Simulation summary

monoclinic hafnium dioxide, Mn(Hf), charge +1, spin 2, about C1 symmetry, nucleus: O with 1 Mn at 2.07 Å and 3 Hf at 2.20 to 2.54 Å, 2.07 Å from the atom with the most spin
functional: r2SCAN on HSE06 geometries
remark: the ground state is unsure; in a test radical the isotropic part was over 25% off the all-electron value
isotropic hyperfine interaction with the oxygen-17 nucleus: -5.40 MHz
anisotropic part b of the ¹⁷O hyperfine interaction (A∥ = a_iso + 2b): -4.23 MHz

α-Al2O3 (space group R-3c), interstitial W, charge +1, spin 1/2, about Ci symmetry, nucleus: O with 4 Al at 1.87 to 2.20 Å and 1 W at 2.13 Å, 2.13 Å from the atom with the most spin, mean of 2 alike
functional: HSE06 hybrid DFT
isotropic hyperfine interaction with the oxygen-17 nucleus: 1.89 MHz
anisotropic part b of the ¹⁷O hyperfine interaction (A∥ = a_iso + 2b): -4.23 MHz
oxygen-17 quadrupole coupling constant (QCC): 1.83 MHz
asymmetry parameter of the electric-field-gradient (EFG) tensor: 0.85
spin-up minus spin-down electron count in the atom's Voronoi cell: 0.039 electrons
local p-channel spin population (PAW-sphere projection): 0.009 electrons

InGaZnO4 (space group P2/m), interstitial Ga, Ga and Zn ordered in rows, charge +2, spin 1/2, about Cs symmetry, nucleus: O with 1 Zn at 2.04 Å and 3 In at 2.10 to 2.16 Å, 2.1 Å from the atom with the most spin, mean of 2 alike
functional: PBEsol on HSE06 geometries
remark: this charge is never the stable one
isotropic hyperfine interaction with the oxygen-17 nucleus: -61.3 MHz
anisotropic part b of the ¹⁷O hyperfine interaction (A∥ = a_iso + 2b): -9.63 MHz
spin-up minus spin-down electron count in the atom's Voronoi cell: 0.069 electrons

alpha-quartz silicon dioxide, Cᵢ, charge -1, spin 1/2, about C1 symmetry, nucleus: O with 1 C at 1.33 Å and 1 Si at 1.84 Å, part of the defect, 1.33 Å from the atom with the most spin
functional: r2SCAN on HSE06 geometries
remark: in a test radical the isotropic part was over 25% off the all-electron value
isotropic hyperfine interaction with the oxygen-17 nucleus: -49.4 MHz
anisotropic part b of the ¹⁷O hyperfine interaction (A∥ = a_iso + 2b): -36.0 MHz

bixbyite indium sesquioxide, Oᵢ–Si(In) center, charge 0, spin 1/2, on the In site with 6 O at a mean 2.19 Å, about C1 symmetry, nucleus: O with 4 In at 2.14 to 2.28 Å, 2.6 Å from the atom with the most spin
functional: DD-PBE0 on HSE06 geometries
remark: this charge is never the stable one
isotropic hyperfine interaction with the oxygen-17 nucleus: -8.40 MHz
anisotropic part b of the ¹⁷O hyperfine interaction (A∥ = a_iso + 2b): -5.24 MHz
oxygen-17 quadrupole coupling constant (QCC): 2.06 MHz
spin-up minus spin-down electron count in the atom's Voronoi cell: 0.027 electrons

monoclinic ordered Hf₀.₅Zr₀.₅O₂ (space group Pc), Nᵢ, polar orthorhombic phase, Hf and Zr in alternate (001) planes, charge +2, spin 1/2, about C1 symmetry, nucleus: O with 2 Hf at 2.14 to 2.30 Å, 2 Zr at 2.20 to 2.21 Å and 1 N at 2.36 Å, 2.36 Å from the atom with the most spin
functional: DD-PBE0 on HSE06 geometries
isotropic hyperfine interaction with the oxygen-17 nucleus: -13.1 MHz
anisotropic part b of the ¹⁷O hyperfine interaction (A∥ = a_iso + 2b): -6.08 MHz
oxygen-17 quadrupole coupling constant (QCC): -1.36 MHz
spin-up minus spin-down electron count in the atom's Voronoi cell: 0.034 electrons

baddeleyite (zirconium oxide), Oᵢ–Hᵢ center, charge 0, spin 1/2, about C1 symmetry, nucleus: O with 1 H at 0.97 Å and 3 Zr at 2.28 to 2.40 Å, part of the defect, 2.04 Å from the atom with the most spin
functional: HSE06 hybrid DFT
remark: this charge is never the stable one
isotropic hyperfine interaction with the oxygen-17 nucleus: -78.2 MHz
anisotropic part b of the ¹⁷O hyperfine interaction (A∥ = a_iso + 2b): -43.1 MHz
oxygen-17 quadrupole coupling constant (QCC): 4.52 MHz
asymmetry parameter of the electric-field-gradient (EFG) tensor: 0.82
spin-up minus spin-down electron count in the atom's Voronoi cell: 0.239 electrons
integrated s spin density inside the atomic PAW sphere: 0.011 electrons

β-Ga2O3 (space group C2/m), Co on Ga's site, charge +1, spin 1/2, on the Ga site with 6 O at a mean 2.00 Å, about Cs symmetry, nucleus: O with 1 Co at 1.84 Å and 2 Ga at 1.88 Å, 1.84 Å from the atom with the most spin
functional: PBEsol on HSE06 geometries
isotropic hyperfine interaction with the oxygen-17 nucleus: -10.5 MHz
anisotropic part b of the ¹⁷O hyperfine interaction (A∥ = a_iso + 2b): -22.9 MHz
oxygen-17 quadrupole coupling constant (QCC): 5.10 MHz
spin-up minus spin-down electron count in the atom's Voronoi cell: 0.137 electrons

B4 zinc(II) oxide, Va(Zn), charge +1, spin 3/2, about C3v symmetry, nucleus: O with 3 Zn at 1.91 Å, 3.41 Å from the atom with the most spin
functional: r2SCAN on HSE06 geometries
remark: in a test radical the isotropic part was over 25% off the all-electron value
isotropic hyperfine interaction with the oxygen-17 nucleus: -10.2 MHz
anisotropic part b of the ¹⁷O hyperfine interaction (A∥ = a_iso + 2b): -8.87 MHz

tetragonal SrTiO3 (space group I4/mcm), vacancy of Ti, charge -3, spin 1/2, about C1 symmetry, nucleus: O with 2 Ti at 1.88 to 2.05 Å and 2 Sr at 2.58 to 2.60 Å, 2.79 Å from the atom with the most spin
functional: HSE06 hybrid DFT
remark: this charge is never the stable one; some of the distortion may be the host's own
isotropic hyperfine interaction with the oxygen-17 nucleus: -2.82 MHz
anisotropic part b of the ¹⁷O hyperfine interaction (A∥ = a_iso + 2b): -3.13 MHz
oxygen-17 quadrupole coupling constant (QCC): -1.46 MHz
asymmetry parameter of the electric-field-gradient (EFG) tensor: 0.37
spin-up minus spin-down electron count in the atom's Voronoi cell: 0.014 electrons
local p-channel spin population (PAW-sphere projection): 0.014 electrons

rutile titania (space group P4₂/mnm), Hᵢ–Hᵢ center, charge +1, spin 1/2, about C1 symmetry, nucleus: O with 3 Ti at 1.85 to 2.04 Å, 2.04 Å from the atom with the most spin
functional: r2SCAN on HSE06 geometries
remark: this charge is never the stable one; in a test radical the isotropic part was over 25% off the all-electron value
isotropic hyperfine interaction with the oxygen-17 nucleus: 3.63 MHz
anisotropic part b of the ¹⁷O hyperfine interaction (A∥ = a_iso + 2b): -2.13 MHz